Computed values

a free-standing (001) film of 8 cation layers cut from tetragonal (P42/nmc) HfO2, indexed on a 3.6 × 3.6 × 5.2 Å cell, with 2 × (O replaced by 2 F) on each face per 25 Å² cell / r2SCAN+rVV10 (remark: not checked against measurements; it may have no barrier to the lower form; only metastable; the k-mesh can miss a band edge) / electron affinity (from the bulk band edge, mean of both faces): 3.61 eV
a free-standing (100) film of 6 cation layers cut from polar orthorhombic (Pca21) Hf0.5Zr0.5O2, polar axis c, Hf and Zr in alternate planes, with 1 × (O replaced by 2 Cl) on each face per 26 Å² cell / one-shot HSE06 on r2SCAN+rVV10 orbitals and geometries (remark: not checked against measurements; the k-mesh can miss a band edge) / electron affinity (polarization's positive face): 3.73 eV
freestanding (101)-oriented ZrO2 thin film 8 cation layers thick, cut from the ferroelectric orthorhombic Pca2_1 phase, [001] polar axis, added O coverage of 1 per 37 Å² on each face, bound as peroxide / r2SCAN+rVV10 (remark: not checked against measurements; it may have no barrier to the lower form; only metastable; the k-mesh can miss a band edge) / electron affinity (from the bulk band edge, polarization's positive face): 1.45 eV / electron affinity (from the bulk band edge, polarization's negative face): 4.33 eV